DFT results

We ran DFT-LDA on AlSe$_{3}$Sn [P$\bar{3}$1m] and found that its min. optical phonon freq. at Γ (imag. as negative) is 39.89 cm^-1.